amorphous HfO₂ surface at a coverage of 6.7 OH per nm², O atom (bonded to H and C; donating an H bond to O) of intact adsorbed acetylacetone (enol), adsorbed at an areal density of 0.84/nm² by r2SCAN ΔSCF on r2SCAN+rVV10 geometries (remark: its lab check passed, but had no case like this; one small patch, and a learned potential made the glass) -> BE(O 1s) relative to E_vac of the surface prior to adsorption (single-line experimental calibration) 538.58 eV, O 1s BE shift from the substrate signal 4.23 eV, O 1s core-level shift excluding final-state screening, relative to the same line of the substrate 2.94 eV, final-state contribution to the O 1s core-level shift relative to the substrate peak 1.29 eV
pristine (0001) facet of α-phase Al₂O₃, O atom (bonded to C, and to Al of the surface; one of 2 alike) of intact adsorbed CoCp(CO)2, adsorbed at an areal density of 0.73/nm² by HSE06 ΔSCF on r2SCAN+rVV10 geometries (remark: its lab check passed, but had no case like this; less sure, as electrons probably drifted into a level that the hole pulls down) -> BE(O 1s) relative to E_vac of the surface prior to adsorption (single-line experimental calibration) 539.86 eV, O 1s BE shift from the substrate signal 4.62 eV